First-principles data

Q: What does RPBE//r2SCAN+rVV10 give for the reaction Hf(hfac)2* + 2 F* → HfF2(hfac)2(g) at the added Hf atom (originally bonded to 6 F) on HfF4(100) with one added HfF4 unit (1.52 nm² cell) (remark: not checked against measurements)?
A: The E_des of the etch product is -0.41 eV.

Q: What does HSE06+rVV10 on r2SCAN+rVV10 geometries give for Ru single atom on pristine 1T-phase PtS2 monolayer, free-standing (remark: not checked against measurements; may not be converged; a trap on the path costs more to leave; assumes that the spin changes freely)?
A: The energy barrier for passing through the monolayer from the landing site is 1.65 eV.

Task: estimate the r2SCAN+rVV10 result for a polar o-phase (Pca21) ZrO2 (010) film with 2 layers of metal ions and vacuum on both sides (polar axis along c, clean surfaces) (remark: not checked against measurements; the film left that phase as it relaxed, and what it became depends on the search).
Answer: surface excess energy per unit area relative to the parent crystal, averaged over both sides 1.556 J m⁻², ΔE_tot w.r.t. the bulk P21/c phase 1336.5 meV per cation and abs. face-to-face vacuum-level offset 0.00 eV

Q: What does ωB97X-D3(BJ) give for gaseous TeOCl2⁻ (doublet, anion of: dichlorooxotellurium)?
A: The zero-point energy is 0.108 eV.

Q: What does LDA give for co-substituted antipolar Pbca-HfO2 with La at a cation fraction of 3.12% and F at an anion fraction of 1.56% (σ = 0, single SQS configuration, Hf31LaO63F) (remark: not checked against measurements)?
A: The energy relative to the polar orthorhombic Pca2_1 phase is -17.6 meV per formula unit.

Task: estimate the HSE06 result for Be on Ga's site in β-Ga2O3 in C2/m (in its lowest form at each charge) (remark: the supercell may bias an open shell's anisotropy; not checked against measurements).
Answer: lowest principal value of the force dipole tensor at defect charge q = 0 (positive when it dilates the crystal) -9.5 eV, second-largest principal component of the elastic dipole tensor for charge state 0 (positive if the defect expands the lattice) -7.6 eV and highest principal component of the elastic dipole tensor, P_max (charge state 0, positive for expansion of the host) -4.3 eV

Task: estimate the HSE06 ΔSCF on r2SCAN+rVV10 geometries result for an N atom (bonded to 2 C and Ti, and to Si of the surface; one of 2 alike) of intact adsorbed Ti(NMe2)4 on bare Si(100), with buckled dimers (p(2×2)) (coverage 0.85 per nm²) (remark: not checked against measurements; partly dissociated, with a bond stretched by over 18%).
Answer: N 1s binding energy minus that of N bonded to 2 C and Ti in gas-phase Ti(NMe2)4 1.42 eV

Task: estimate the B2GP-PLYP-D3(BJ)//ωB97X-D3(BJ) result for the dipolar dissociation (DD) channel e⁻ + BH(OH) → [OH]⁻ + [BH]⁺ + e⁻ (gas phase) (remark: not checked against measurements).
Answer: 0 K thermochemical threshold energy 13.44 eV

Task: estimate the optB88-vdW on rev-vdW-DF2 geometries result for an ordered monolayer of the thiol C10H5F17S (R-SH → RS* + H*, R = 1H,1H,2H,2H-perfluorodecyl, H* on a surface anion) on bare α-Al2O3(0001) slab (2-molecule cell, 2.04 molecules/nm²) (remark: not checked against measurements; a surface atom has sunk, which raises the work function, and another form may be as low).
Answer: grafting energy per molecule from the vapour onto the ungrafted surface (favourable when negative) -3.06 eV

Task: estimate the r2SCAN + SOC result for MgNiGe in Pnma, orthorhombic (r2SCAN-optimized geometry with lattice parameters b < a < c).
Answer: resistivity–mean free path product for transport along a, constant-λ approximation 21.5 ×10⁻¹⁶ Ω m², (ρ₀λ)_b, constant mean free path 9.96 ×10⁻¹⁶ Ω m², c-axis ρ₀λ figure of merit in the constant-mean-free-path approximation 15.2 ×10⁻¹⁶ Ω m² and ρλ product (constant mean free path, from the direction-averaged conductivity) 14.1 ×10⁻¹⁶ Ω m²

Task: estimate the HSE06 on r2SCAN geometries result for an O atom (bonded to 3 Ga; 3.86 Å from the defect) at interstitial H (charge +1; as a hydroxyl; nearest metals In at 2.6 Å, Ga at 2.6 Å, In at 3.0 Å, Ga at 3.0 Å and Zn at 3.5 Å) in low-density amorphous structure of InGaZnO4 at 5.53 grams per cubic centimetre (remark: such values missed their lab check; a learned potential made the glass; includes a lasting rearrangement of the glass).
Answer: ¹⁷O NMR quadrupolar coupling parameter C_Q 4.94 MHz

Q: What does r2SCAN+rVV10 give for wurtzite GaN doped with 16.7% Sc on the cation sites ((0001) growth plane, 0% biaxial strain, disorder represented by a single quasi-random Ga40Sc8N48 supercell) (remark: not checked against measurements)?
A: The basal-plane static dielectric constant at fixed strain is 10.12 and the εzz (static, z ∥ c) at constant strain is 11.70.

Q: What does r2SCAN give for an O atom (bonded to 3 In and 1 Zn; 3.95 Å from the defect) at an O vacancy holding one H (charge +1; as H on metal; the missing O was bonded to 3 In and 1 Ga; nearest metals Ga at 2.1 Å, In at 2.2 Å, In at 2.3 Å, In at 2.6 Å and Zn at 3.6 Å) in amorphous In-Ga-Zn-O (In:Ga:Zn = 3:2:1) (remark: not checked against measurements; a learned potential made the glass; without the cell's charged background, about 0.2 eV higher per unit of positive charge; with the core hole its sign may differ)?
A: The initial-state O 1s core-level binding energy shift relative to the O average in the defect-free film is 0.53 eV and the change in the atom's initial-state O 1s binding energy on introducing the defect is 0.07 eV.

Task: estimate the HISS result for F on O's site in amorphous In-Ga oxide (In:Ga = 3:1) (at an O site originally bonded to Ga at 2.01 Å, In at 2.07 Å, In at 2.08 Å, In at 2.28 Å, Fermi level at the conduction band minimum, against ½F2 and ½O2) (remark: a learned potential made the glass; not checked against measurements; one site in one model).
Answer: E_form, charge state +1 -0.59 eV

Q: What does r2SCAN + SOC + Boltzmann transport give for Li2AgIn in F-43m (remark: the same calculation in r2SCAN missed its lab check)?
A: The resistivity due to electron-phonon scattering at 295 K is 8.02 uOhm cm, the resistivity due to electron-phonon scattering at 373 K is 10.3 uOhm cm and the resistivity due to electron-phonon scattering at 673 K is 19.1 uOhm cm.

Task: estimate the DD-PBE0 on r2SCAN+rVV10 geometries result for the rutile phase of TiO2 ((110) film strained 50% of the way to the lattice of WO2, space group Imma) (remark: not checked against measurements).
Answer: calculated band gap 3.21 eV

Q: What does PBEsol ΔSCF on r2SCAN+rVV10 geometries give for a Ta atom (in C6H19N3OTa; bonded to 3 N and O, and to O of the surface) of the adsorbed product of the step O-Ta(NMe2)4* + H2O → O-Ta(NMe2)3(OH)* + HNMe2 (earlier: Ta(NMe2)5 binds at O-H and loses NMe2 as HNMe2) on α-cristobalite SiO2(101) with 4.9 single silanols per nm² (coverage 0.61 per nm²) (remark: its lab check passed, but had no case like this; its calibration, in a metal, may not carry over; the product may have lower forms; less sure for a transition metal in a compound)?
A: The Ta 4f7/2 BE (vs. E_vac of the adsorbate-free surface, one-point calibration to experiment) is 30.23 eV.

Q: What does RPBE//rev-vdW-DF2 give for Nb(CH3O)5 on Si-terminated NbSi2(10-12) (remark: the same calculation in rev-vdW-DF2 missed its lab check)?
A: The adsorption energy (negative values indicate binding) is -0.08 eV and the ΔEf [Nb(s), CH4(g), H2O(g), H2(g) reference] is 3.69 eV.

Task: estimate the r2SCAN on r2SCAN+rVV10 geometries result for a free-standing (011) film of 12 cation layers cut from polar orthorhombic (Pca21) Hf0.5Zr0.5O2 (polar axis c, Hf and Zr in alternate planes, with 3 H2O taken up on each face and 1 × (H⁺ taken off on the positive face and H⁺ added on the negative face) per 37 Å² cell) (remark: not checked against measurements).
Answer: γ_surf (mean of both faces, relative to the crystal and free H2O at 0 K) -0.15 J m⁻², energy above the monoclinic bulk (space group P21/c), with H2O referenced to the free molecule at 0 K 24.6 meV per cation and bulk energy of the parent phase with respect to monoclinic P21/c bulk 54.6 meV per cation

Task: estimate the PBE0-D3(BJ)/SMD//B3LYP-D4 with no outer waters result for the aqueous conversion of [VF4(H2O)2]⁻ (octahedral, triplet) to [VF4(H2O)]⁻ (trigonal bipyramidal, triplet) (water in the balanced reaction taken as liquid) (remark: not checked against measurements).
Answer: standard-state Gibbs free energy change (25 °C) 3.5 kJ mol⁻¹

Task: estimate the HSE06 result for one F atom replacing one O atom in amorphous Ga-Zn oxide (Ga:Zn atomic ratio 2:1) (on a threefold-coordinated O site with Ga neighbors at 1.86, 1.92 and 2.02 Å in the pristine host) (remark: a learned potential made the glass; not checked against measurements; one site in one model).
Answer: (1+/1−) level's depth below the conduction band minimum -0.03 eV

Q: What does r2SCAN give for interstitial H in W in Pm-3n (another low site, H next to 4 W, 1.79 Å from the nearest ideal W site)?
A: The closest H-W contact is 1.86 Å.

Task: estimate the rev-vdW-DF2 result for a single N atom adsorbed on clean TiN(100) (remark: not checked against measurements).
Answer: adsorption energy relative to the free atom (negative = bound) -4.150 eV

Q: What does HSE06 on r2SCAN geometries give for a Ga atom (bonded to 4 O; 3.91 Å from the defect) at an O vacancy holding two H (charge 0; as two H on metals; the missing O was bonded to 4 In; nearest metals In at 1.9 Å, In at 2.2 Å, In at 2.4 Å, In at 2.4 Å and Ga at 3.4 Å) in amorphous In-Ga-Zn-O (In:Ga:Zn = 3:1:2) (remark: such values missed their lab check; a learned potential made the glass)?
A: The NQCC C_Q for Ga-71 is 21.0 MHz.

Q: What does LC-ωPBE-D3(BJ)/SMD//B3LYP-D4 with no outer waters give for the aqueous equilibrium [Ce(H2O)8]³⁺ + H2PO4⁻ ⇌ [Ce(H2PO4)(H2O)7]²⁺ + H2O (ligand, in any protonation state: phosphate) (remark: the same calculation in ωB97M-V/SMD missed its lab check; the method's mean absolute error on like measurements is 8.8 log units)?
A: The decadic logarithm of the complexation constant at 25 °C is 5.1.

Q: What does transition-state theory on RPBE//r2SCAN+rVV10 give for the reaction N2H4(g) → N2H3* + H* (dissociative adsorption; N2H3 goes to the Al rest atom and H to the Al adatom) at an adatom and the nearest rest atom (bare Al and bare Al) on clean AlN(0001)-2×2 with Al adatoms (1.00 nm² cell) (remark: r2SCAN+rVV10 missed its lab check on barriers)?
A: The base-10 logarithm of the rate constant (s⁻¹) at 1100 °C, with the adsorbed state as the initial state is 11.4, the base-10 logarithm of the rate constant (s⁻¹) at 1350 °C, with the adsorbed state as the initial state is 11.7 and the base-10 logarithm of the rate constant (s⁻¹) at 1600 °C, with the adsorbed state as the initial state is 12.0.

Q: What does HSE06 ΔSCF on HSE06+D3(BJ) geometries give for the mean line of the regular Hf atoms inside the amorphous HfO2 in a stack of amorphous HfO2 on monolayer WS2 (remark: one small model of the interface)?
A: The difference of the Hf 4f binding energy from that of gaseous HfF4 (the solid's counted from the valence band maximum of monolayer WS2, and the gas's from the vacuum level) is -10.35 eV.

Q: What does DD-PBE0 on HSE06 geometries give for the silicon vacancy (VSi) in β-SiC (3C polytype, charge -1, spin 3/2, about Td symmetry, nucleus: Si with 4 C at 1.88 to 1.89 Å, 4.73 Å from the atom with the most spin, mean of 12 alike)?
A: The N↑ − N↓ in the atom's Voronoi cell is -0.001 electrons.

Task: estimate the rev-vdW-DF2 result for a bilayer of H-MoSTe (Te-Mo-S from the bottom) on MoSe2 sliding from AbA BaB to AbA CbC stacking (sites lettered from the bottom, anions in capitals, strained to a common lattice) (remark: not checked against measurements).
Answer: lattice constant 3.317 Å, change in electrostatic potential difference across the slab (vacuum above minus vacuum below) 24.8 mV and switchable out-of-plane polarization P_2D (half the absolute change in dipole per area) 0.110 pC/m

Q: What does ωB97X-D3(BJ) give for gaseous AlH(NEtMe)⁺ (singlet, cation of: (ethylmethylamido)hydridoaluminium)?
A: The zero-point energy is 3.209 eV.

Task: estimate the harmonic transition-state theory on optB88-vdW//rev-vdW-DF2 result for the reaction CH3C(O)CHO* → CH3C(CH)O* + O* on Cu(111) (remark: the same calculation in rev-vdW-DF2 missed its lab check on barriers).
Answer: log10 of the forward rate constant in s⁻¹ at 200 °C -1.8, log10 of the forward rate constant in s⁻¹ at 300 °C 0.8, log10 of the forward rate constant in s⁻¹ at 400 °C 2.7, log10 of the reverse rate constant in s⁻¹ at 300 °C, per site at unit coverages 3.1 and log10 γ at 300 °C, γ = reaction probability per gas-surface collision -8.0

Task: estimate the rev-vdW-DF2//r2SCAN+rVV10 result for the etch step (*Ge)3GeCl + H(g) → (*Ge)2GeHCl + *Ge• (H• breaking the Ge-Ge back bond) on mono-Cl-terminated Ge(111), one Cl per top-layer Ge (1.25 nm² supercell) (remark: r2SCAN+rVV10 missed its lab check on barriers; semilocal DFT tends to lower or remove radicals' barriers; the saddle may be that of another motion).
Answer: forward activation barrier starting from the adsorbed reactant 0.13 eV, saddle-point energy relative to the separated reactants 0.07 eV and overall barrier (largest rise from any state to a later one) 0.13 eV